Simulation summary

S on Si's site with added H near the interface of pseudomorphic Si0.75Ge0.25 on Si(001), 3.4 Å into the Si from interface 1 | HISS (remark: one site in one model; not checked against measurements) | final-minus-initial energy of the passivation reaction, exchanging atoms with molecular H2, at EF = Ev + Eg/2 of Si0.75Ge0.25: -0.37 eV
step TaCl* → Ta* + Cl* on the Al-terminated Al3Ta(110) surface with an Al precoverage of 17.2 nm⁻², 1.4 nm² cell | harmonic transition-state theory on rev-vdW-DF2 (remark: this method missed its lab check on clean surfaces' barriers; the surface itself rearranges; a lower path, on which other bonds change too, may exist) | base-10 logarithm of the forward reaction rate constant in s⁻¹ at 200 °C: -2.2 | base-10 logarithm of the forward reaction rate constant in s⁻¹ at 300 °C: 0.3 | base-10 logarithm of the forward reaction rate constant in s⁻¹ at 400 °C: 2.1